formula & symmetry & case & method & remark & result \\
\hline
amorphous In-Ga-Zn-O (In:Ga:Zn = 5:1:6) & - & hydroxyl's O at interstitial H (charge +1) & LAK with a full core hole on r²SCAN geometries & such values missed their lab check; a learned potential made the glass; some sites aren't minima in HSE06; some sites include a lasting rearrangement of the glass & onset of the O K-edge absorption (where the cross-section reaches 0.25 Mb, with 1 eV broadening, calibrated to ZnO's measured peak, mean over the 8 sites where it's bonded to 1 In and 2 Zn) 533.41 eV; centroid of the O K-edge absorption (over 528 to 548 eV, with 1 eV broadening, calibrated to ZnO's measured peak, mean over 30 sites) 539.23 eV; centroid of the O K-edge absorption (over 528 to 548 eV, with 1 eV broadening, calibrated to ZnO's measured peak, lowest of 30 sites) 538.59 eV; centroid of the O K-edge absorption (over 528 to 548 eV, with 1 eV broadening, calibrated to ZnO's measured peak, highest of 30 sites) 539.72 eV; scatter (1σ) of the centroid of the O K-edge absorption (over 30 sites) 0.27 eV; centroid of the O K-edge absorption (over 528 to 548 eV, with 1 eV broadening, calibrated to ZnO's measured peak, mean over the 11 sites where it's bonded to 2 In and 1 Zn) 539.20 eV \\
GaN(10$\bar{1}$0) surface with every topmost Ga capped by one NH$_2$ and every topmost N by one H & - & C atom (in CH5GaN; bonded to 3 H and Ga) of the adsorbed product of the step N-GaMe2* + NH3 → N-GaMe(NH2)* + CH4 (earlier: GaMe3 binds at N-H and loses Me as CH4), coverage 1.01 per nm² & r²SCAN ΔSCF on r²SCAN+rVV10 geometries & its lab check passed, but had no case like this; the product may have lower forms & core-level C 1s binding energy (from the vacuum level of the adsorbate-free surface, calibrated to one measured line) 288.16 eV \\
pre-reaction complex of the gas-phase ligand exchange TiH$_3$F + BH$_3$ → TiH$_4$ + BH$_2$F & - & singlet & ωB97X-D3(BJ) & - & entropy at 298 K and 1 bar relative to the separated reactants -142.4 J/(mol K); Ti-B distance (additional bond between the two reactants) 2.12 Å; Ti-B Mayer bond order (additional bond between the two reactants) 0.61; Ti-H distance (additional bond between the two reactants) 1.93 Å; Ti-H Mayer bond order (additional bond between the two reactants) 0.29; H-B distance (additional bond between the two reactants) 1.25 Å \\
IrSi & Pnma & freestanding 0.83 nm (101) film, 12 atomic layers, both faces Ir-terminated and cut 0.21 Å above the next Si layer, 300 K, current along [010] & PBEsol + non-self-consistent spin-orbit coupling on rescaled r²SCAN geometries & not checked against measurements; functionals differ widely on its moments & ballistic conductance per width (Fermi level shifted by -0.2 eV) 3.98 G₀/nm; ballistic conductance per width (Fermi level shifted by -0.1 eV) 5.50 G₀/nm; ballistic conductance per width (Fermi level shifted by +0.1 eV) 7.93 G₀/nm; ballistic conductance per width (Fermi level shifted by +0.2 eV) 7.51 G₀/nm \\
gaseous InMe(OSiMe3) & - & name: methyl(trimethylsiloxo)indium & G0W0@ωB97X-D3(BJ)//ωB97X-D3(BJ) & not checked against measurements & binding energy of occupied level 13 (counted from the highest, with levels of like energy grouped) 21.9 eV; binding energy of occupied level 14 (counted from the highest, with levels of like energy grouped) 22.5 eV; binding energy of occupied level 15 (counted from the highest, with levels of like energy grouped) 24.3 eV; binding energy of occupied level 16 (counted from the highest, with levels of like energy grouped) 24.5 eV; binding energy of occupied level 17 (counted from the highest, with levels of like energy grouped) 24.6 eV; binding energy of occupied level 18 (counted from the highest, with levels of like energy grouped) 28.4 eV \\
4H-SiC & P63mc & P on C's site next to interstitial O, 4H polytype, charge 0, spin 1/2, on the quasi-cubic site of C, about C1 symmetry, nucleus: C with 4 Si at 1.86 to 1.90 Å, 5.4 Å from the atom with the most spin & DD-PBE0 on HSE06 geometries & this charge is never the stable one; probably depends on the cell's size; sensitive to the k-mesh & net spin on the atom (in its Voronoi cell) 0.014 electrons \\
α-cristobalite SiO$_2$(101) slab with 4.9 single Si–OH groups per square nanometer of surface & - & reaction O-W(NtBu)2(NMe2)* + N2H4 → O-W(NtBu)2(NHNH2)* + HNMe2 (co-reactant's ligand exchange; following O-H* + W(NtBu)2(NMe2)2 → O-W(NtBu)2(NMe2)* + HNMe2; the grafted W is bonded to one O of the surface), 1.63 nm² cell & HSE06-D3(BJ)//r²SCAN+rVV10 & r2SCAN+rVV10 missed its lab check on barriers; a higher saddle may lie on the way; a lower path may exist & activation barrier (from the adsorbed state) 1.30 eV; transition-state energy (relative to the separated reactants) 0.50 eV; reverse barrier (from the adsorbed products) 0.96 eV \\
HCOOH* → HCOO* + H* on Cp-precovered Ru(0001) (1.3 Cp/nm²) & - & 1.59 nm² cell & harmonic transition-state theory on optB88-vdW//rev-vdW-DF2 & the same calculation in rev-vdW-DF2 missed its lab check on clean surfaces' barriers; any barrier to entering the layer is left out & log10 of the reaction probability per collision from the gas (300 °C, if the layer doesn't block it) 0.0 \\
3-atom W cluster adsorbed on Cl-passivated Si(100)-2×1, one Cl bonded to every dimer atom & - & lowest form found, including any reaction with the surface & rev-vdW-DF2 & the same calculation in r2SCAN+rVV10 missed its lab check; an atom lies within the surface; includes the cost of raising sunken adatoms to the surface; it reacts with the surface, and a lower structure may well be missing & binding energy per atom against isolated adatoms (positive if bound) 1.29 eV \\
H-modified W(110) (21.2 H nm⁻² added to the bare surface) & - & recoil ejection of WH from the surface, kick along the outward normal to the group WH as a whole with ligands that it shared with its neighbours, which has 10 W-W, 3 W-H and 1 H-W bonds to the surface and whose W lies 1.21 Å below the highest atom, 0.85 nm² cell at 0 K & PBEsol on r²SCAN geometries & the same calculation in r2SCAN missed its lab check on differences between elements' cohesive energies & frozen-atom removal energy (to take neutral WH far away with every atom frozen) 12.69 eV \\
single germanium vacancy near the boundary between SiO$_2$ and (001) Si$_{0.5}$Ge$_{0.5}$ pseudomorphically strained to silicon & - & 6.4 Å into the Si0.5Ge0.5 from interface 1, at a site bonded to 2 Ge + 2 Si & DFT-r2SCAN & one site in one model; one charge is only metastable; a nearby site is lower; a lower state of another sort isn't counted; the same calculation in HSE06 missed its lab check & transition level above valence band of Si0.5Ge0.5 (+1/0) -0.45 eV; transition level above valence band of Si0.5Ge0.5 (0/-1) -0.03 eV; transition level above valence band of Si0.5Ge0.5 (-2/-3) 0.74 eV \\
surface reaction CH$_3$OH_ads → CH$_3$O_ads + H_ads on Mo(321) with 2.7 × 10¹⁴ cm⁻² of preadsorbed CH$_2$CHCH$_2$ & - & 1.11 nm² cell & rev-vdW-DF2 & - & O-H distance in the transition state (breaking bond) 1.27 Å; magnitude of the transition state's imaginary frequency (rigid slab) 1292 cm-1; net Bader charge on the adsorbate in the transition state -0.42 e; zero-point correction to the forward barrier -0.18 eV \\